Simulation summary

crystal	case	method	remark	ΔBE(Ta 4f7/2) vs. the substrate peak [eV]	Ta 4f7/2 XPS shift due to initial-state effects, measured from the substrate's own peak [eV]	final-state term of ΔE<sub>B</sub>(Ta 4f7/2) relative to the substrate peak [eV]
bare, distorted (100) surface of cubic TaN	surface Ta atom (bonded to 5 N, and to N of the adsorbate; 0.6 Å below the adsorbate-free surface's top heavy atom; one of 2 alike) beside intact adsorbed SiH2(NEt2)2, adsorbed at a surface density of 0.65 × 10¹⁴ per cm²	r2SCAN ΔSCF on r2SCAN+rVV10 geometries	its lab check passed, but had no case like this; the thin slab distorts; the surface is metastable, as it has a lower form; the slab is probably too thin, so it may be 0.4 eV off	-0.19	-0.29	0.10